Calculated properties

| Formula | System | Functional | Remark | Result |
|---|---|---|---|---|
| diamond-cubic Ge | substitutional O dopant (OGe), atoms exchanged with reservoirs of the pure elements | HSE06 | an unsure finite-size correction; not checked against measurements | ΔHf (EF = E_VBM + Eg/2) 0.62 eV; defect charge state q (EF at midgap) -1 e; E_form at the VBM (q = 0) 0.75 eV; E_form at the VBM (q = -1) 1.00 eV |
| CH3CH2OH* on Rh(111) | - | rev-vdW-DF2 | this method missed its lab check on binding energies | Gibbs adsorption energy within the harmonic approximation at 200 °C and 10 Pa 0.45 eV; Gibbs adsorption energy within the harmonic approximation at 300 °C and 10 Pa 0.69 eV; Gibbs adsorption energy within the harmonic approximation at 400 °C and 10 Pa 0.93 eV |